At the GGA-PBEsol level, Rh$_{4}$NiSi$_{2}$ (#166) (remark: without LO-TO splitting) shows a highest Γ-point phonon frequency of 336 cm-1.
At the GGA-PBEsol level, a film, in (110) orientation, of Pb$_{3}$S$_{2}$I$_{2}$ (slab thickness of about 12 Å, indexed in the ordered cell, Pb atoms nearest the surface replaced with Sn) shows an IP of 5.59 eV.
According to GGA-PBEsol, a (110)-oriented surface of PtAg (#129) (5.9 Å thick layer) has a work function Φ of 5.01 eV.
According to r²SCAN+rVV10, a (10$\bar{1}$0)-oriented surface of BaRh$_{2}$Sb (#166) (6.5 Å thick layer) has a work function Φ of 3.64 eV.
At the PBEsol+DMFT level, a vanadium dopant on a Cu site in CuCNS (#186) (1 in every 8 substituted) shows a maximum PM-phase persistent d-shell moment of 3.517 μB and a largest instantaneous d-shell magnetic moment of 3.621 μB.
According to GGA-PBEsol, a Mn dopant on a Rh site (4-fold site) in La$_{2}$Rh$_{3}$CuAl$_{4}$ (#115) (1 in every 12 substituted) has a substitution energy of 2.07 eV.
According to PBEsol+DMFT, Pd$_{9}$Ni$_{2}$Te (#123) has a maximum PM-phase persistent d-shell moment of 0.756 μB and a largest instantaneous d-shell magnetic moment of 1.044 μB.
At the GGA-PBEsol level, Ti$_{2}$PtAl$_{3}$ (#65) shows a mean density of states in a window of roughly ±0.2 eV centred on E$_{F}$ of 0.686 states/eV per atom, a shear modulus (VRH average) of 76.59 GPa, an isotropic Young's modulus in the Voigt–Reuss–Hill (VRH) scheme of 195.3 GPa, a ν$_{VRH}$ of 0.275, a speed of sound (longitudinal, polycrystalline) of 6.031 km/s and a transverse acoustic velocity v$_{T}$ in polycrystalline form of 3.359 km/s.
According to HSE, a (101)-oriented surface of RbIF (#139) (8.1 Å thick layer) has an IP of 4.94 eV.
According to WC, ZrNi$_{2}$Si$_{2}$ (#129) has a mean density of states in a window of roughly ±0.2 eV centred on E$_{F}$ of 0.451 states/eV per atom.
According to r²SCAN, Sr$_{3}$Ti$_{2}$O$_{6}$ (#139) has a cell length a of 3.908 Å, a unit-cell parameter c of 20.07 Å, a density ρ of 4.924 g/cm3, an average nearest-neighbor distance of 2.114 Å and a minimum atomic pair distance r$_{min}$ of 1.954 Å.
At the r²SCAN level, the (10-10) surface of Co2AlSi2 (P-3m1) (6.7 Å film) shows a calculated energy band gap of 0.00 eV.
At the MACE-MPA-0 (machine-learned potential) level, Sn substituting for Ga (next to 4 N) in Ga2AlN2P (P3m1) (1 in 8) shows a substitution energy of 1.59 eV.
At the GGA-PBEsol level, a (001)-oriented surface of Ni$_{4}$Al (#74) (5.9 Å thick layer) shows a magnetization M of 0.24 μB/atom.
At the r²SCAN+rVV10 level, a neutral Al vacancy in LiTaCoAl (#216) (32-atom host supercell, chemical potentials taken from the elemental phases) shows a formation energy of 5.03 eV.
According to GGA-PBEsol, a (001)-oriented surface of TiPSe (#71) (12.0 Å thick layer) has a specific surface energy of 1.53 J/m2.
At the rev-vdW-DF2 level, Pd$_{5}$SnTe$_{2}$ (#69) shows a mean density of states in a window of roughly ±0.4 eV centred on E$_{F}$ of 0.426 states/eV per atom.
According to TM, a neutral Ti vacancy (15-fold site) in Ti$_{4}$N (#65) (periodic cell with 30 atoms) has a mean density of states in a window of roughly ±0.4 eV centred on E$_{F}$ of 1.008 states/eV per atom.
According to HSE12s, Sr$_{2}$Ni$_{4}$SnAs$_{3}$ (#115) has a mean density of states in a window of roughly ±0.4 eV centred on E$_{F}$ of 0.422 states/eV per atom.
According to r²SCAN, Ta$_{2}$IrAl$_{3}$ (#194) has a mean density of states in a window of roughly ±0.4 eV centred on E$_{F}$ of 0.512 states/eV per atom.
According to r²SCAN+rVV10, Pb substituting for Y (site 2 of 2) in Y2MnSnO6 (R3) (1 in 8) has a net spin magnetisation per cell of 19 μB and a maximum site-projected spin moment of 4.269 μB.
According to GGA-PBEsol, Ta$_{4}$NbW$_{11}$ (#115) has a ΔE$_{f}$ of -0.09 eV atom⁻¹.
At the SCAN+rVV10 level, the (100) surface of ZrAg5 (C2/m) (13.1 Å film) shows a mean density of states in a window of roughly ±0.2 eV centred on E$_{F}$ of 0.521 states/eV per atom.
At the r²SCAN level, SrAuBi (#216) shows a cell length a of 7.135 Å, a density ρ of 9.024 g/cm3, an average nearest-neighbor distance of 3.090 Å and an average bond length from Au to its 8 closest atoms of 3.090 Å.
At the LDA level, a (100)-oriented surface of ScHf$_{2}$Zn$_{9}$ (#12) (12.5 Å thick layer) shows a work function Φ of 3.84 eV.
At the r²SCAN+D3(BJ)-ATM level, a (110)-oriented surface of HfZr$_{2}$NbN$_{4}$ (#123) (11.2 Å thick layer) shows a work function Φ of 2.26 eV.
According to GGA-PBEsol, a neutral Ba vacancy in BaFeNiP$_{2}$ (#5) (periodic cell with 30 atoms) has a mean density of states in a window of roughly ±0.4 eV centred on E$_{F}$ of 0.640 states/eV per atom, a net spin magnetisation per cell of 0.000 μB and a maximum site-projected spin moment of 1.056 μB.
At the MACE-MPA-0 (machine-learned potential) level, ordered YAgSe$_{0.75}$S$_{0.25}$Te (#8) shows a shear modulus (VRH average) of 14.14 GPa, an isotropic Young's modulus in the Voigt–Reuss–Hill (VRH) scheme of 38.84 GPa, a largest normal-mode wavenumber at the simulation cell's Brillouin-zone center of 252.2 cm-1, a mixing energy relative to YAgSeTe and YAgSTe in the R$\bar{3}$m structure of 1.916 meV atom⁻¹, a ν$_{VRH}$ of 0.374 and a speed of sound (longitudinal, polycrystalline) of 3.439 km/s.
At the r²SCAN level, a (100)-oriented surface of CaAlSi (#109) (8.4 Å thick layer) shows a specific surface energy of 0.99 J/m2.
According to BEEF-vdW, a neutral Ni vacancy in NiAsS (P213) (24-atom cell, from the pure elements) has a formation energy of 1.60 eV.
At the GGA-PBEsol level, VNi$_{4}$Al (#12) (remark: doubtful: it relaxed to a cell whose proportions differ from the given one's by over 8%) shows a mean density of states in a window of roughly ±0.4 eV centred on E$_{F}$ of 0.849 states/eV per atom, a shear modulus (VRH average) of 85.10 GPa, an isotropic Young's modulus in the Voigt–Reuss–Hill (VRH) scheme of 225.1 GPa, a ν$_{VRH}$ of 0.322, a speed of sound (longitudinal, polycrystalline) of 6.458 km/s and a transverse acoustic velocity v$_{T}$ in polycrystalline form of 3.307 km/s.
According to HSE, a (110)-oriented surface of Ti$_{5}$NiGa$_{4}$ (#123) (7.8 Å thick layer) has a work function Φ of 4.12 eV.